Computed values

Crystal; Symmetry; System; Method; Remark; Result
h-boron nitride; P6₃/mmc, #194; N-on-B antisite paired with H at an interstitial site, at the measured lattice, charge -2, spin 1/2, about C1 symmetry, nucleus: B with 4 N at 1.53 to 1.56 Å, 1.56 Å from the atom with the most spin; HSE06; -; "quadrupole coupling eQVzz/h of ¹¹B 0.74 MHz; field-gradient asymmetry η 0.10; net spin on the atom (in its Voronoi cell) 0.000 electrons; net s spin on the atom (in its PAW sphere) -0.003 electrons; net p spin on the atom (in its PAW sphere) -0.011 electrons"
aluminum nitride; -; B dopant on an Al site paired with an O dopant on a N site, charge 0, spin 1/2, about Cs symmetry, nucleus: B with 3 N at 1.59 to 1.60 Å and 1 Al at 2.46 Å, part of the defect and with the most spin; HSE06; -; "quadrupole coupling eQVzz/h of ¹¹B -0.06 MHz; net spin on the atom (in its Voronoi cell) 0.488 electrons; net s spin on the atom (in its PAW sphere) 0.032 electrons; net p spin on the atom (in its PAW sphere) 0.242 electrons"
3C-silicon carbide; -; B dopant on a Si site paired with a Si vacancy, 3C polytype, charge -1, spin 1, about Cs symmetry, nucleus: B with 4 C at 1.66 to 1.79 Å, part of the defect, 4.96 Å from the atom with the most spin; HSE06; "the ground state is unsure; may be spin-contaminated; the sign means little, as η is near 1"; "quadrupole coupling eQVzz/h of ¹¹B -0.55 MHz; field-gradient asymmetry η 0.95"